Mn2V3O8 in R-3m by r2SCAN => volume per atom 11.1 A^3/atom